DFT results

compound	symmetry	system	functional	enthalpy of formation [eV/atom]
tetragonal ordered Ta₀.₅Nb₀.₅	P4/nmm, No. 129	P4/nmm atomic arrangement with 25% mixed pairs	DFT (PBE)	0.00